Calculated properties

PBEsol predicts that a nearest-neighbor Al(Si)–V(Si) pair in 4H-SiC (at the lowest point of the migration energy curve) (remark: a rival form or path lies close; the pair may not be bound; not checked against measurements) has a relaxation volume (charge -1, Fermi level at the valence band top) of -6.0 Å³ and a relaxation volume (charge -1, Fermi level at the conduction band bottom) of -6.2 Å³.

PBEsol gives F on O's site next to a vacancy of O in α-quartz GeO2 in P3121 (in the lowest form on its migration path) (remark: a rival form or path lies close; not checked against measurements) a relaxation volume (charge +1, Fermi level at the valence band top) of -8.7 Å³ and a relaxation volume (charge +1, Fermi level at the conduction band bottom) of -3.7 Å³.